HSE06 hybrid DFT predicts that Ta_i in c-BAs (q = +1) (remark: from a small supercell, whose images affect the defect strongly) has a distance between Ta and its 3 nearest B neighbours of 2.15 Å, a Ta–B stretching force constant for the 3 nearest B neighbors of 10.9 eV/Å², an interatomic distance r(Ta–B) to the 4th closest B atom of 2.31 Å, a bond-stretching force constant k between Ta and its 4th closest B atom of 10.4 eV/Å², a distance between Ta and its 3 nearest As neighbours of 2.52 Å and a Ta–As stretching force constant for the 3 nearest As neighbors of 9.1 eV/Å².